Calculated properties

## clean (110) face of GaAs, reaction Mg(C5H5)2(g) → MgC5H5* + C5H5* (dissociative adsorption; MgC5H5 goes to the As atom and C5H5 to the Ga atom) at two bonded surface atoms (bare Ga and bare As), 1.35 nm² cell
ωB97M-V//r2SCAN+rVV10 results
remark: r2SCAN+rVV10 missed its lab check on barriers; the saddle covers only part of the step
E<sub>a</sub> from the adsorbed state: 0.64 eV
transition-state energy relative to the separated reactants: -0.25 eV
activation energy of the reverse reaction: 0.52 eV
overall activation energy, largest rise from any state to a later one: 0.64 eV

## zinc-blende Ge<sub>0.5</sub>Si<sub>0.5</sub> in F-43m, Ru replacing Ge, ordered model, neutral, 1e20 defects/cm³, 300 K, relaxation-time approximation
PBEsol (partly with r2SCAN force constants) + T-matrix and Boltzmann transport results
remark: the same calculation in r2SCAN missed its lab check; from a small supercell, whose images affect the defect strongly; the real, disordered material conducts heat much less well
phonon frequency f_50 at 50% of the accumulated κ<sub>ph</sub>: 1.6 THz
phonon mean free path (MFP) at which cumulative κ reaches 50% of the total: 940 nm